First-principles data

Formula; Symmetry; Functional; Theoretical bandgap [eV]
In5CN4; I4/m; PBEsol; 0.00